crystal	symmetry	case	functional	remark	substitution energy [eV]
MgAl2O4	Cmcm	Au substituting for Mg, 1 in 10	hybrid DFT (HSE06)	doubtful: it includes the strain energy of another functional's geometry	8.5
fcc Co	-	In substitutional (In_Co), 1 out of 27	PET-OMat-S (machine-learned potential)	-	0.8
InGa3P3Sb	Pmm2	Sn substituting for Sb, 1 in 4	PET-MAD-S 1.6 (machine-learned potential)	-	0.2
Ga3AlSb4	Pm, No. 6	In dopant on an Al site (In_Al), 1 out of 4	DFT (r2SCAN)	-	0.1
Ag3PS4	Pmn21, No. 31	Ta dopant on an Ag site (Ta_Ag) (site 1 of 2), 1 out of 12	DFT (PBEsol)	-	0.4
Ca2Pt4ZnSn3	C222, No. 21	Al dopant on a Sn site (Al_Sn) (4-fold site), 1 out of 9	SevenNet-0 (machine-learned potential)	doubtful	-0.7
Ba8Pd3P	R-3m, No. 166	Se dopant on a P site (Se_P), 1 out of 4	DFT (PBEsol)	-	-1.4
Y6NiSb2	P-62m, No. 189	Ta dopant on an Y site (Ta_Y) (11-fold site), 1 out of 18	DFT (PBEsol)	-	2.0
Fe2Ir9Ni	P4/mmm	Pd substituting for Ni, 1 in 4	PET-OMat-S (machine-learned potential)	-	0.3
Mg2Hf2Pt3	R3m	Cd substituting for Mg (13-fold site), 1 in 8	r2SCAN+SOC	doubtful: it includes the strain energy of another functional's geometry	0.8
InSnBr3	R3c, No. 161	Cd dopant on an In site (Cd_In), 1 out of 6	DFT (PBEsol)	-	1.1
Al4Hf2ZrC6	R3m, No. 160	Sn dopant on an Al site (Sn_Al) (site 3 of 4), 1 out of 16	DFT (r2SCAN)	-	2.1